Simulation summary

| Formula | Case | Functional | Remark | Result |
|---|---|---|---|---|
| reaction Ni(cyclo[C(CHCH3)CHCHCHCH])(EtCp)* → Ni(EtCp)* + cyclo[C(CHCH3)CHCHCHCH]* on Ni/Si-terminated NiSi(010) (axes b < a < c) | - | harmonic transition-state theory on rev-vdW-DF2 | this method missed its lab check on barriers; the surface itself rearranges | lg(k$_{rev}$/s⁻¹) at 300 °C, site-normalised, unit coverages -2.7 |
| Rh(hfac)(CO)$_{2}$* → Rh(CO)$_{2}$* + hfac* on the Rh(111) surface | hfac: hexafluoroacetylacetonate | harmonic transition-state theory on rev-vdW-DF2 | this method missed its lab check on barriers; a ligand is bound by another atom than usual | lg(k$_{rev}$/s⁻¹) at 300 °C, site-normalised, unit coverages 6.7 |
| CC(O)O* dissociation into CO$_{2}$* and C* on Ru(10$\bar{1}$5) with 14.8 preadsorbed O atoms per nm² | slab area 1.35 × 10⁻¹⁴ cm² per cell | harmonic transition-state theory on optB88-vdW//rev-vdW-DF2 | the same calculation in rev-vdW-DF2 missed its lab check on clean surfaces' barriers; the surface itself rearranges; the layer rearranges into a higher form than its reference, and a lower one may exist; the search may have missed a lower arrangement of the layer | lg(k$_{rev}$/s⁻¹) at 300 °C, site-normalised, unit coverages -7.0 |
| Si$_{3}$H$_{8}$(ads) → SiH$_{3}$SiH$_{2}$(ads) + SiH$_{3}$(ads) on Si-terminated MoSi$_{2}$(112) (tetragonal phase) precovered with 8.1×10¹⁴ Cl atoms/cm² | slab area 1.24 × 10⁻¹⁴ cm² per cell | harmonic transition-state theory on RPBE//rev-vdW-DF2 | the surface itself rearranges; the layer rearranges into a higher form than its reference, and a lower one may exist; the layer has a lower arrangement that the search missed; may include a further rebuilding of the surface; DFT didn't follow the whole path | lg(k$_{rev}$/s⁻¹) at 300 °C, site-normalised, unit coverages -5.4 |
| reaction cyclo[C(CHCH2)CHCHCHCH]* → cyclo[C(CCH2)CHCHCHCH]* + H* on Ni-terminated δ-Ni2Si(100) (axes b < a < c) precovered with 15.3 Si per nm² | slab area 1.05 × 10⁻¹⁴ cm² per cell | harmonic transition-state theory on rev-vdW-DF2 | this method missed its lab check on clean surfaces' barriers; the surface itself rearranges; the barrier may be too high, as the path starts above the reactants' lowest state | lg(k$_{rev}$/s⁻¹) at 300 °C, site-normalised, unit coverages 2.2 |
| reaction I2* → 2 I* on Ru/Si-terminated CsCl-type RuSi(110) | - | harmonic transition-state theory on RPBE//rev-vdW-DF2 | no saddle, as the path falls straight to the products; a reactant or product has no intact minimum | lg(k$_{rev}$/s⁻¹) at 300 °C, site-normalised, unit coverages -1.5 |
| reaction SiHCl$_{3}$* → SiHCl$_{2}$* + Cl* on Si-terminated NiSi$_{2}$(111) precovered with 1.7 PF$_{3}$ per nm² | slab area 1.15 × 10⁻¹⁴ cm² per cell | harmonic transition-state theory on rev-vdW-DF2 | this method missed its lab check on clean surfaces' barriers; an adsorbed state may be short-lived; DFT didn't follow the whole path | lg(k$_{rev}$/s⁻¹) at 300 °C, site-normalised, unit coverages -1.1 |
| the reaction CNH2* → NH2* + C* on Al/Cu-terminated θ-CuAl2(101) | - | harmonic transition-state theory on RPBE//rev-vdW-DF2 | the surface itself rearranges | lg(k$_{rev}$/s⁻¹) at 300 °C, site-normalised, unit coverages -1.2 |
| Cp ligand loss, Al(CH$_{3}$CH(CH$_{2}$)CH$_{3}$)2(C5H5)(ads) → Al(CH$_{3}$CH(CH$_{2}$)CH$_{3}$)2(ads) + C5H5(ads), on the Al-terminated NiAl(100) surface | - | harmonic transition-state theory on r2SCAN+rVV10//rev-vdW-DF2 | the same calculation in rev-vdW-DF2 missed its lab check on barriers; the barrier may be far too high, as the path may not begin at the reactant's lowest pose; the path may not begin at the reactant's pose | lg(k$_{rev}$/s⁻¹) at 300 °C, site-normalised, unit coverages -5.6; log10 of the reaction probability per incident gas molecule at 300 °C 0.0 |
| elementary step N$_{2}$O* → NO* + N* on CH$_{2}$CHCH$_{2}$-covered Mo(110) with 2.7 preadsorbed CH$_{2}$CHCH$_{2}$ per nm² | slab area 1.12 × 10⁻¹⁴ cm² per cell | harmonic transition-state theory on optB88-vdW//rev-vdW-DF2 | the same calculation in rev-vdW-DF2 missed its lab check on clean surfaces' barriers | lg(k$_{rev}$/s⁻¹) at 300 °C, site-normalised, unit coverages -7.8; log10(reaction probability per collision from the gas) at 300 °C, site blocking by the layer ignored 0.0 |
| reaction Si2H6* → 2 SiH3* on Si-terminated PtSi(011) (axes b < a < c) precovered with 3.8 CH2CHCH2 per nm² | slab area 1.58 × 10⁻¹⁴ cm² per cell | harmonic transition-state theory on RPBE//rev-vdW-DF2 | the barrier may be too high, as the path starts above the reactants' lowest state | lg(k$_{rev}$/s⁻¹) at 300 °C, site-normalised, unit coverages -8.2; log10(reaction probability per collision from the gas) at 300 °C, site blocking by the layer ignored -21.9 |
| the reaction AlH(CH3)2* → Al(CH3)2* + H* on Al-terminated Al3Ti(110) precovered with 15.0 F per nm² | 1.4 nm² cell | harmonic transition-state theory on RPBE//rev-vdW-DF2 | the surface itself rearranges; the layer has a lower arrangement that the search missed; the saddle has no imaginary mode on a rigid slab; may include a further rebuilding of the surface | lg(k$_{rev}$/s⁻¹) at 300 °C, site-normalised, unit coverages -3.2 |
| dissociation of adsorbed Mo(NH$_{2}$)(PF$_{3}$)$_{4}$ into adsorbed Mo(NH)(PF$_{3}$)$_{4}$ and H on Mo/N-terminated β-Mo$_{2}$N(001) | - | harmonic transition-state theory on r2SCAN+rVV10//rev-vdW-DF2 | the same calculation in rev-vdW-DF2 missed its lab check on barriers; a bond is so stretched that an adsorbate may be little more than its pieces | lg(k$_{rev}$/s⁻¹) at 300 °C, site-normalised, unit coverages 2.2 |
| the reaction Si3H8* + F* → SiH3SiH2SiH2* + HF* on Si-terminated tetragonal WSi2(112) precovered with 14.5 F per nm² | 1.24 nm² cell | harmonic transition-state theory on RPBE//rev-vdW-DF2 | the surface itself rearranges; the layer rearranges into a lower form than its reference; the layer rearranges into a higher form than its reference, and a lower one may exist; the layer has a lower arrangement that the search missed; may include a further rebuilding of the surface | lg(k$_{rev}$/s⁻¹) at 300 °C, site-normalised, unit coverages -4.6 |
| reaction Ti(N(CH3)2)3(Cp)* → Ti(N(CH3)2)3* + (Cp)* on N/Ti-terminated TiN(100) | - | harmonic transition-state theory on RPBE//rev-vdW-DF2 | the saddle is mainly another motion than the bond's breaking | lg(k$_{rev}$/s⁻¹) at 300 °C, site-normalised, unit coverages -5.4; log10 of the reaction probability per incident gas molecule at 300 °C -28.9 |
| reaction AlH(CH3)2* → AlH(CH3)* + CH3* on Al-terminated γ-TiAl(110) precovered with 3.7 CH3CH(CH3)O per nm² | slab area 1.37 × 10⁻¹⁴ cm² per cell | harmonic transition-state theory on rev-vdW-DF2 | this method missed its lab check on clean surfaces' barriers; the layer rearranges into a higher form than its reference, and a lower one may exist; the search may have missed a lower arrangement of the layer; the barrier may be far too high, as the top wasn't joined to the reactant; no saddle, as the path falls straight to the products; further bonds break past the saddle | lg(k$_{rev}$/s⁻¹) at 300 °C, site-normalised, unit coverages -0.1 |
| scission of SiH$_{3}$CH$_{3}$* into CH$_{3}$* and SiH$_{3}$* on Si-terminated TiSi$_{2}$ (111) in the C54 structure, precovered with 17.6 Ti atoms per nm² | slab area 1.36 × 10⁻¹⁴ cm² per cell | harmonic transition-state theory on rev-vdW-DF2 | this method missed its lab check on clean surfaces' barriers; the program warned about an electronic state; an adsorbed state may be short-lived; the barrier may be far too high, as the path may not begin at the reactant's lowest pose; the path may rise further; only an estimate, as no saddle converged; further bonds break past the saddle | lg(k$_{rev}$/s⁻¹) at 300 °C, site-normalised, unit coverages -6.9 |
| RuF₅* + AlH₂* -> RuF₄* + AlH₂F* on Al/Ru-terminated RuAl (110) | - | harmonic transition-state theory on RPBE//rev-vdW-DF2 | the saddle has no imaginary mode on a rigid slab | lg(k$_{rev}$/s⁻¹) at 300 °C, site-normalised, unit coverages -9.9 |
| surface step AlH(CH$_{3}$)$_{2}$(ads) → AlH(CH$_{3}$)(ads) + CH$_{3}$(ads) on Al/Sc-terminated Al$_{3}$Sc(111) with a preadsorbed I coverage of 5.2 nm⁻² | slab area 1.16 × 10⁻¹⁴ cm² per cell | harmonic transition-state theory on r2SCAN+rVV10//rev-vdW-DF2 | the same calculation in rev-vdW-DF2 missed its lab check on clean surfaces' barriers; only an estimate, as no saddle converged | lg(k$_{rev}$/s⁻¹) at 300 °C, site-normalised, unit coverages 4.6; log10(reaction probability per collision from the gas) at 300 °C, site blocking by the layer ignored -2.3 |
| SiH$_{3}$Cl* dissociation to SiH$_{3}$* and Cl* on the Co/Si-terminated CoSi(100) surface at a preadsorbed CH$_{2}$CHCH$_{2}$ coverage of 3.4 nm⁻² | slab area 1.17 × 10⁻¹⁴ cm² per cell | harmonic transition-state theory on RPBE//rev-vdW-DF2 | the layer rearranges into a higher form than its reference, and a lower one may exist | lg(k$_{rev}$/s⁻¹) at 300 °C, site-normalised, unit coverages 2.9; log10(reaction probability per collision from the gas) at 300 °C, site blocking by the layer ignored -16.4 |
| reaction Pt(CH3)2(Cp)* → Pt(CH3)2* + (Cp)* on Pt(111) | - | harmonic transition-state theory on optB88-vdW//rev-vdW-DF2 | the same calculation in rev-vdW-DF2 missed its lab check on barriers | lg(k$_{rev}$/s⁻¹) at 300 °C, site-normalised, unit coverages 6.4 |
| H$_{2}$(ad) → 2 H(ad) on the MeCp-precovered Ir(211) surface, 2.2 MeCp per nm² | slab area 1.82 × 10⁻¹⁴ cm² per cell | harmonic transition-state theory on rev-vdW-DF2 | this method missed its lab check on clean surfaces' barriers; the barrier may be too high, as the path starts above the reactants' lowest state; the saddle is mainly another motion than the bond's breaking | lg(k$_{rev}$/s⁻¹) at 300 °C, site-normalised, unit coverages -0.5; log10(reaction probability per collision from the gas) at 300 °C, site blocking by the layer ignored -4.8 |
| the reaction Si3H8* + Cl* → SiH3SiH2SiH2* + HCl* on Si-terminated Mo3Si(110) precovered with 8.9 Cl per nm² | 1.35 nm² cell | harmonic transition-state theory on rev-vdW-DF2 | this method missed its lab check on clean surfaces' barriers; the surface itself rearranges; the layer rearranges into a higher form than its reference, and a lower one may exist; an adsorbed state may be short-lived; the barrier may be too high, as the path starts above the reactants' lowest state | lg(k$_{rev}$/s⁻¹) at 300 °C, site-normalised, unit coverages -17.2 |
| Cp ligand loss, Al(CH$_{3}$CH(CH$_{2}$)CH$_{3}$)2(C5H5)(ads) → Al(CH$_{3}$CH(CH$_{2}$)CH$_{3}$)2(ads) + C5H5(ads), on the Al-terminated Ni$_{2}$Al$_{3}$(10$\bar{1}$1) surface | - | harmonic transition-state theory on optB88-vdW//rev-vdW-DF2 | the same calculation in rev-vdW-DF2 missed its lab check on barriers | lg(k$_{rev}$/s⁻¹) at 300 °C, site-normalised, unit coverages 5.1; log10 of the reaction probability per incident gas molecule at 300 °C 0.0 |
| Ir(CH$_{2}$CHCH$_{2}$)* → Ir(CH$_{2}$CHCH)* + H* elementary reaction on Si-terminated IrSi ((011) facet, axes b < a < c) with an Si precoverage of 15.3 per nm² | slab area 1.57 × 10⁻¹⁴ cm² per cell | harmonic transition-state theory on RPBE//rev-vdW-DF2 | the surface itself rearranges; the layer is metastable | lg(k$_{rev}$/s⁻¹) at 300 °C, site-normalised, unit coverages -5.2 |
| the reaction AlHI* → AlH* + I* on Al/Ir-terminated IrAl(110) | - | harmonic transition-state theory on rev-vdW-DF2 | this method missed its lab check on barriers | lg(k$_{rev}$/s⁻¹) at 300 °C, site-normalised, unit coverages 8.0 |
| the reaction ZrCp2Cl2* → ZrCp2Cl* + Cl* on Si-terminated ZrSi2(021) (axes c < a < b) | - | harmonic transition-state theory on RPBE//rev-vdW-DF2 | DFT didn't follow the whole path | lg(k$_{rev}$/s⁻¹) at 300 °C, site-normalised, unit coverages 4.2; log10 of the reaction probability per incident gas molecule at 300 °C -16.5 |
| reaction Si3H8* → SiH3SiHSiH3* + H* on Si-terminated MnP-type RhSi(011) (axes b < a < c) precovered with 4.4 CH2CHCH2 per nm² | slab area 1.58 × 10⁻¹⁴ cm² per cell | harmonic transition-state theory on r2SCAN+rVV10//rev-vdW-DF2 | the same calculation in rev-vdW-DF2 missed its lab check on clean surfaces' barriers; the layer rearranges into a higher form than its reference, and a lower one may exist; a pose with a barely broken bond is lower; an adsorbed state may be short-lived; the saddle has no imaginary mode on a rigid slab; the barrier may be too low, as DFT didn't follow the whole path | lg(k$_{rev}$/s⁻¹) at 300 °C, site-normalised, unit coverages -3.2 |
| the reaction Al(CH3)2Cl* → Al(CH3)2* + Cl* on Al/Co-terminated CoAl(110) precovered with 14.3 Al per nm² | 0.91 nm² cell | harmonic transition-state theory on RPBE//rev-vdW-DF2 | an adsorbed state may be short-lived; further bonds break past the saddle | lg(k$_{rev}$/s⁻¹) at 300 °C, site-normalised, unit coverages 10.5 |
| the reaction CoCl2* → CoCl* + Cl* on Si-terminated CoSi2(111) precovered with 16.1 Si per nm² | 1.12 nm² cell | harmonic transition-state theory on RPBE//rev-vdW-DF2 | - | lg(k$_{rev}$/s⁻¹) at 300 °C, site-normalised, unit coverages 3.6; log10 of the reaction probability per incident gas molecule at 300 °C 0.0 |
| the reaction Ta(CH3)2(NH3)Cl2* → Ta(CH3)(NH3)Cl2* + CH3* on N-terminated ε-TaN(10-11) | - | harmonic transition-state theory on RPBE//rev-vdW-DF2 | - | lg(k$_{rev}$/s⁻¹) at 300 °C, site-normalised, unit coverages 0.2 |